Computed values

Cu2SnCl6 (R3), sheet, 4 layers by HISS (remark: doubtful) => valence band maximum below the vacuum level 7.4 eV
GaO4V (Cmcm), (110) facet, thickness t = 13.8 Å by SOGGA => valence band maximum below the vacuum level 4.2 eV
ordered Sc0.75Ga0.25N (C2/m), (010) facet, thickness t = 7.8 Å by mBEEF => valence band maximum below the vacuum level 3.9 eV
BaOSZn (Pca2_1), (100) facet, thickness t = 12.5 Å by sX-LDA => valence band maximum below the vacuum level 4.9 eV